Simulation summary

Task: estimate the r2SCAN+rVV10 result for Na2InSn intermetallic (Pmmm).
Answer: magnetic moment per atom 0.00 μ_B/atom